| crystal | case | method | remark | bond distance R(Zn–O) [Å] | distance from Zn to the nearest surface O atom [Å] | d_max(Zn–O_surf) [Å] | z − z(top heavy atom of the adsorbate-free surface) [Å] |
|---|---|---|---|---|---|---|---|
| hydroxylated wurtzite ZnO(0001), with 5.6 bridging OH per nm² | Zn atom (in C2H5OZn; bonded to O, and to 2 O of the surface) of the adsorbed product of the step O-ZnEt* + N2O → O-Zn(OEt)* + N2 (earlier: ZnEt2 binds at O-H and loses Et as C2H6), coverage 0.92 per nm² | r²SCAN+rVV10 | the slab has an unscreened polarization field; the product may have lower forms | 1.82 | 1.85 | 1.97 | 1.2 |